First-principles data

Si: the Si(001) surface with 1 Ge and 2 Si added, structure 9a30ec by PBEsol => energy referenced to the starting point -0.82 eV